1. rutile TiO2 (P42/mnm), F on O's site next to F on O's site, charge 0, spin 1, about C2 symmetry, nucleus: Ti with 6 O at 2.00 to 2.03 Å, with the most spin, mean of 2 alike: HSE06 (remark: not checked against measurements) e²qQ/h of ⁴⁷Ti 36.1 MHz, electric field gradient asymmetry parameter 0.05
2. rock-salt magnesium monoxide, Sc–Ti defect pair (Sc_Mg–Ti_Mg), charge +1, spin 1, about C2v symmetry, nucleus: Ti with 6 O at 2.13 to 2.16 Å, part of the defect and with the most spin: HSE06 (remark: not checked against measurements) e²qQ/h of ⁴⁷Ti -34.0 MHz, electric field gradient asymmetry parameter 0.49